DFT results

Calculations on trigonal Cs3Sb2Br9 in P-3m1 (gap: HSE06, wavelength: 589, thickness: 500) with r2SCAN with spin-orbit coupling, by independent particles and with the shift to HSE06's gap, at long wavelengths yield an index of refraction n(λ → ∞) at the independent-particle level with spin-orbit effects of 2.13 and a long-wavelength birefringence in the independent-particle approximation with spin-orbit coupling of 0.002.